Computed values

Within r2SCAN, an O atom (bonded to 2 In and 1 Zn; 2.80 Å from the defect) at interstitial H (charge -1; as a hydroxyl; nearest metals Ga at 2.2 Å, Zn at 2.4 Å, In at 2.7 Å, Ga at 2.8 Å and Zn at 2.9 Å) in amorphous InGaZnO4 of low density (5.53 g/cm³) (remark: such values missed their lab check; a learned potential made the glass; metals trap two of the electrons, and in HSE06 such forms are almost never as stable as charge +1; includes a lasting rearrangement of the glass) is found to have a nuclear quadrupole coupling constant C_Q of ¹⁷O of 4.43 MHz and an electric field gradient asymmetry parameter of 0.11.
Within r2SCAN molecular dynamics, one impact of a neutral 15 eV Ar atom on bare Mo(110) (incident along the normal, on a line that passes 0.87 Å from Mo at the top and 0.84 Å from Mo 2.1 Å below the top, slab at 0 K, depths below the host's highest atom, negative above it) (remark: one trajectory, not a mean) is found to have a depth z of the projectile 49.4 fs into the simulation of -1.27 Å, a depth z of the projectile 63.6 fs into the simulation of -1.57 Å, a depth z of the projectile 76.3 fs into the simulation of -2.04 Å, a depth z of the projectile 88.3 fs into the simulation of -2.54 Å, a depth z of the projectile 111.8 fs into the simulation of -3.57 Å and a depth z of the projectile 123.4 fs into the simulation of -4.09 Å.
Within ωB97M(2) with measured sublimation enthalpies, the reaction Ir(acac)(CO)2(g) → Ir(s) + CH3C(O)CHCCH2(g) + 1/2 CO2(g) + 3/2 CO(g) + 1/2 H2O(g) (acac: acetylacetonate) (remark: the same calculation in ωB97M-V missed its lab check) is found to have a 298 K reaction enthalpy of 2.80 eV.
An In atom (bonded to 5 O; to 6 O without the defect; 2.50 Å from the defect) at an O vacancy holding one H (charge +1; as H on metal; the missing O was bonded to 3 In and 1 Ga; nearest metals Ga at 1.9 Å, In at 2.2 Å, In at 2.4 Å, In at 2.5 Å and Ga at 3.4 Å) in amorphous InGaZnO_x (In/Ga/Zn molar ratio 2/1/2) was studied in r2SCAN (remark: not checked against measurements; a learned potential made the glass; without the cell's charged background, about 0.2 eV higher per unit of positive charge; with the core hole its sign may differ), where its initial-state In 1s core-level binding energy shift relative to the In average in the defect-free film equals 0.10 eV and its defect-induced initial-state shift in the In 1s binding energy of the same atom equals 0.17 eV.